{"compound": "Sc5SbSe5", "space_group": "No. 12", "method": "r²SCAN", "cell volume per atom [Å^3/atom]": 23.0}
{"compound": "PbY8Sc7O16(O2)8", "space_group": "No. 6", "method": "r²SCAN", "cell volume per atom [Å^3/atom]": 12.0}
{"compound": "CsLuSc2Zr2N6", "space_group": "No. 164", "method": "GGA-PBEsol", "cell volume per atom [Å^3/atom]": 13.4}
{"compound": "Cd2(OH)2ClF", "space_group": "No. 26", "method": "r²SCAN+rVV10", "cell volume per atom [Å^3/atom]": 13.8}